DFT results

MgHg3S4 (space group P-43m) by HSE06 => computed smallest direct gap 1.37 eV, computed SOC-corrected band gap 1.36 eV, computed Eg^dir (with SOC) 1.36 eV
La₂Pt₃GaGe₄ (space group No. 115) by r2SCAN => interband ε2 at 3 eV 14, interband ε2 at 5 eV 8.2
Cs2Ho2HfTe6 (space group C2/m) by HSE06 (remark: 4f levels left out) => computed band gap 1.4 eV
Ca5Al4 (space group C2/m) by r2SCAN => stiffness coefficient c11 50.5 GPa, stiffness coefficient c12 26.4 GPa, stiffness coefficient c13 21.0 GPa, stiffness coefficient c22 63.4 GPa, stiffness coefficient c23 21.9 GPa, stiffness coefficient c33 61.8 GPa